{"compound": "CrInTe₄", "space_group": "#10", "system": "-4.5% [010] uniaxial strain", "method": "LDA", "density of states within about 0.4 eV of the Fermi level [states/eV per atom]": 0.541, "largest spin moment on one atom [μB]": 2.402}
{"compound": "CGe₃Si₂", "space_group": "#156", "system": "+3% [0001] uniaxial strain", "method": "LDA", "density of states within about 0.4 eV of the Fermi level [states/eV per atom]": 0.175}
{"compound": "N₂Sc₃Y", "space_group": "#194", "system": "under 4 GPa pressure", "method": "r2SCAN", "density of states within about 0.4 eV of the Fermi level [states/eV per atom]": 0.696}
{"compound": "CuIO₆Sr", "space_group": "#163", "method": "LDA", "remark": "doubtful: the average over energy may be far from the value at the Fermi level itself, and can even change the other way", "density of states within about 0.4 eV of the Fermi level [states/eV per atom]": 0.560}